Simulation summary

r²SCAN predicts that Sn2YGe in P4/mmm, #123 has an atomic volume of 23.9 Å3/atom.

r²SCAN predicts that Ni5Ir in P4/mmm has an atomic volume of 11.3 Å3/atom.